SrLaNiRuO6 (Pc), (11-3) surface | r2SCAN | γ_surf: 1.39 J/m²
rhombohedral Y₄Mg₃Tl(0001) slab (R-3m) | r2SCAN | γ_surf: 1.13 J/m²
AgSn2Te3 (P-3m1), (01-13) surface | r2SCAN | γ_surf: 0.28 J/m²
tetragonal ScAu₈(411) slab (I4/mmm) | r2SCAN | γ_surf: 0.92 J/m²